First-principles data

We ran r2SCAN on an antimony-on-sulfur substitution in Li2CuAsS4 [I-42m] (1 out of 20) and found that its net spin magnetic moment per cell is 1 μ_B and its largest atomic spin magnetic moment is 0.299 μ_B. We ran PBEsol+SOC on a sulfur-on-silicon substitution (site 2 of 2) in iron disilicide (FeSi2) [Cmce] (1 out of 16) (remark: doubtful: the moment doesn't fit the electron count, so bands are partly filled on this k-mesh) and found that its net spin magnetic moment per cell is 1.406 μ_B, its largest atomic spin magnetic moment is 0.356 μ_B and its magnitude of the largest atomic orbital magnetic moment is 0.008 μ_B. When a neutral copper interstitial defect in NaBaGaF6 [P312] (27 atoms per supercell) is calculated with r2SCAN, the net spin magnetic moment per cell is 1 μ_B and the largest atomic spin magnetic moment is 0.462 μ_B. When an iodine-on-chlorine substitution (3-fold site) in Na2Mn3Cl8 [R-3m] (1 out of 16) is calculated with mBJ, the net spin magnetic moment per cell is 30 μ_B and the largest atomic spin magnetic moment is 4.480 μ_B. We ran r2SCAN on a neutral P vacancy in Al3PAs2 [C2] (48-atom cell) and found that its net spin magnetic moment per cell is 1 μ_B and its largest atomic spin magnetic moment is 0.072 μ_B. When a scandium-on-hafnium substitution in BaB2HfO6 [R-3] (1 out of 4) is calculated with r2SCAN, the net spin magnetic moment per cell is 0.999 μ_B and the largest atomic spin magnetic moment is 0.078 μ_B. We ran optPBE-vdW on a neutral calcium-on-lanthanum antisite in Ca2LaFeO6 [R-3] (40 atoms per supercell) (remark: not the ground state) and found that its net spin magnetic moment per cell is 13 μ_B and its largest atomic spin magnetic moment is 2.331 μ_B. We ran PBEsol on a neutral antimony vacancy in RbAlSbH [R3m] (32 atoms per supercell) (remark: doubtful: the moment doesn't fit the electron count, so bands are partly filled on this k-mesh) and found that its net spin magnetic moment per cell is 0.556 μ_B and its largest atomic spin magnetic moment is 0.015 μ_B.